First-principles data

Task: estimate the r2SCAN meta-GGA result for Ag_Ca in VMgCaO4F (space group No. 15) (sublattice concentration 1/4).
Answer: theoretical widest gap near the Fermi level 2.597 eV and theoretical gap between filled and empty levels 0.929 eV

Q: What does DFT (PBEsol) give for the (010) surface of Ta6W5Mo (space group Immm) (13.6 Å film)?
A: The surface energy is 3.14 J/m².

Task: estimate the DFT-LDA result for the (110) facet of wolframite-type zinc molybdate (t_film = 3.6 Å).
Answer: ionization energy 7.93 eV

Q: What does AM05 give for Bi at the Al position (site 2 of 3) in Al6Mn (space group No. 63) (1 in every 24 substituted)?
A: The density of states within about 0.4 eV of the Fermi level is 0.367 states/eV per atom.